Simulation summary

[r2SCAN] Mo₇W (space group R3̄m): energy of formation = 0.00 eV per atom
[r²SCAN+rVV10] ZrLa₂O₅ (space group Pnma): energy of formation = -3.79 eV per atom
[r2SCAN] YLa₂O₃ (space group P3̄m1): energy of formation = -3.08 eV per atom
[r2SCAN] Ni₂Lu₇Te₂ (space group Imm2): energy of formation = -0.70 eV per atom
[r²SCANh] Sn₇BeBa₈O₁₆ (space group P1): energy of formation = -2.26 eV per atom
[r2SCAN] HfSc₄N₄ (space group Cm): energy of formation = -1.92 eV per atom
[PBEsol] Zr6N5 (space group C2/m): energy of formation = -1.81 eV per atom
[r²SCAN+D4] TaMoTe4 (space group Pmn21): energy of formation = -0.36 eV per atom
[HSE06] Ba₅Zn₂B₄O₁₂F₂ (space group C2/c): energy of formation = -2.80 eV per atom
[r2SCAN] CdZn2Se3 (space group Cc): energy of formation = -0.81 eV per atom
[r²SCAN+rVV10] AcSb (space group Fm3̄m): energy of formation = -1.50 eV per atom
[r²SCAN0] Sr₁₆SbSi₇O₃₂ (space group P1): energy of formation = -3.19 eV per atom
[r2SCAN] MoZnBa₂O₆ (space group Fm3̄m): energy of formation = -2.60 eV per atom
[r2SCAN] GaCdSbTe (space group Pmn2₁): energy of formation = -0.37 eV per atom
[r2SCAN] Ca5TeS4 (space group I4/mmm): energy of formation = -2.29 eV per atom
[r2SCAN] Rh₂Mg₃La₄ (space group P2/m): energy of formation = -0.45 eV per atom
[r2SCAN] GdLiP₄O₁₂ (space group C2/c): energy of formation = -2.66 eV per atom
[r2SCAN] Os₁₁Co₅ (space group P4/mmm): energy of formation = 0.26 eV per atom
[r²SCAN+rVV10] Sb₂TeS₂ (space group R3m): energy of formation = -0.21 eV per atom
[LDA] TaTe₂ (space group P6₃/mmc): energy of formation = -0.33 eV per atom
[PBEsol] TlAuO2 (space group R-3m): energy of formation = -0.42 eV per atom
[r²SCAN+rVV10] Zn2AuAlS4 (space group I-42m): energy of formation = -0.84 eV per atom
[r2SCAN] MgAl36N36 (space group P3m1), no spin: energy of formation = -1.47 eV per atom
[r²SCAN+rVV10] W₁₇MnSe₃₆ (space group Amm2): energy of formation = -0.59 eV per atom